| Crystal | Space group | System | Theory | Remark | E_f [eV/atom] |
|---|---|---|---|---|---|
| monoclinic MoS3TaTe | P2/m | - | r2SCAN+SOC | doubtful: it includes the strain energy of another functional's geometry | -0.88 |
| tetragonal intermetallic SrMg6Al2 | P4/mmm | - | r2SCAN+SOC | doubtful: it includes the strain energy of another functional's geometry | -0.08 |
| orthorhombic titanium molybdenum cobalt silicide Ti3MoCo2Si3 | Amm2 | - | optPBE-vdW | doubtful: it includes the strain energy of another functional's geometry | -0.68 |
| orthorhombic Cl2O4PbSb2Sn | Amm2 | - | DFT (LDA) | doubtful: it includes the strain energy of another functional's geometry | -1.53 |
| monoclinic palladium bromide PdBr3 | C2/m | ultrathin sheet, number of layers: 1 | r2SCAN+D3(BJ)-ATM | - | -0.43 |
| trigonal ordered Na0.5Li0.5BeP | P-3m1 | - | MACE-MPA-0+D3(BJ) (machine-learned potential) | - | -0.51 |
| Cs2HfCl4Br2 | C2/m | - | revTPSS | doubtful: it includes the strain energy of another functional's geometry | -1.97 |
| triclinic ordered ReS1.5Se0.5 | P-1 | - | r2SCAN+D3(BJ) | - | -0.66 |
| Mg5La4Y | P4/mmm | - | PET-OMat-S (machine-learned potential) | - | -0.11 |
| orthorhombic Cu2LaO2SSbSe | Imm2 | - | vdW-DF-cx | doubtful: it includes the strain energy of another functional's geometry | -1.43 |
| tetragonal intermetallic ZrV2Ru3 | P4/mmm | - | rev-vdW-DF2 | doubtful: it includes the strain energy of another functional's geometry | -0.32 |
| monoclinic ordered In0.5Ga0.5AlBSb3 | C2 | - | DFT-HSE06 | doubtful: it includes the strain energy of another functional's geometry | 0.12 |
| hexagonal perovskite Ba5O15Ta4 | - | - | MACE-MPA-0+D3(BJ) (machine-learned potential) | - | -3.24 |
| triclinic ordered BeSn0.5Si0.5Sb0.5As1.5 | P1 | - | DFT-r2SCAN | - | -0.17 |
| tetragonal ordered Mg0.25Hg0.25Zn0.5Te | I-4 | - | PET-MAD-S 1.6+D3(BJ) (machine-learned potential) | - | -0.59 |
| AgHgSCl | Pmma | - | DFT-r2SCAN | - | -0.46 |
| orthorhombic GaN4PZn2 | Pmn21 | - | DFT (LDA) | doubtful: it includes the strain energy of another functional's geometry | -0.90 |
| Sc2BiSbTe6 | Pm | sheet, 1 layer | r2SCAN+D3(BJ) | - | -0.73 |
| CrSn2 | Fddd | - | PET-OMat-S (machine-learned potential) | not the ground state; doubtful: it relaxed to a cell whose proportions differ from the given one's by over 8% | 0.33 |
| RuPt | P4/mmm | - | vdW-DF3-opt1 | - | 0.08 |
| rhombohedral ordered Ba0.5Ca1.5Pt3Cu | R3m | - | SevenNet-0 (machine-learned potential) | - | -0.76 |
| tetragonal intermetallic Ta2Sn | I4/mmm | - | TM | doubtful: it includes the strain energy of another functional's geometry | -0.14 |
| MgZr2Ti | P4/mmm | - | SOGGA | doubtful: it includes the strain energy of another functional's geometry | 0.01 |
| orthorhombic niobium tungsten vanadium sulfide Nb2WVS8 | Pmm2 | - | r2SCAN+D3(BJ)-ATM | doubtful: it includes the strain energy of another functional's geometry | -1.16 |